uncovered Mo(110) versus amorphous HfO2 with a surface density of 6.7 F per nm², initial uptake of MoO2Cl2 with no inhibitor, precursor at 10 Pa
functional: transition-state theory on r2SCAN+rVV10 (no better than guessing on published processes)
remark: this method missed its lab check on sticking probabilities; first steps on ideal surfaces, not a film's selectivity; one patch of a glass that a learned potential made; the limits are for a further step that takes 1 s or no time; the slab has a lower form; this approach missed its lab check on selectivity; uptake on Mo(110) may be too high
lower limit of log10 of the uptake rate on Mo(110) over that on fluorinated HfO2 (400 °C): 0.0
lower limit of log10 of the uptake rate on Mo(110) over that on fluorinated HfO2 (550 °C): 0.3
upper limit of log10 of the uptake rate on Mo(110) over that on fluorinated HfO2 (400 °C): 3.5
upper limit of log10 of the uptake rate on Mo(110) over that on fluorinated HfO2 (550 °C): 6.0